Calculated properties

## CsRbGeCl4 (I4mm)
r²SCAN+rVV10 shifted to the HSE06 gap results
refractive index at 589 nm (across c): 2.61
refractive index at 589 nm (along c): 1.89

## Co2ZrGe (Fm-3m)
r²SCAN results
reflectance (450 nm): 47 %
reflectance (550 nm): 56 %
reflectance (633 nm): 49 %
reflectance (650 nm): 48 %